Calculated properties

HSE06 run on 1T-hafnium disulphide in P-3m1, interstitial oxygen atom (O_i) finished: d_min(O–S), q = 0 = 1.74 Å, d_min(O–Hf), q = -2 = 1.96 Å